Computed values

Compound, Space group, Case, Functional, Remark, Result
β1-Cu3Al, Fm-3m, -, WC, -, DOS near EF (about ±0.2 eV) 0.267 states/eV per atom; avg. Fermi velocity vF 11.76 10⁵ m/s
GaAl2B2P5, R3m, on the lattice of GaAl2B2As5, r2SCAN, -, average distance from each atom to its closest neighbor 2.214 Å; average P-site bond length (first coordination sphere) 2.312 Å
Pd10CdGaAs2, Pmmm, +0.5% biaxial strain in the (100) plane, PET-OMAD-S (machine-learned potential), -, volume 15.5 Å^3/atom
Pd3Al, I4/mmm, -, r2SCAN, doubtful: two programs disagree under PBEsol, refractive index at 193 nm 1.477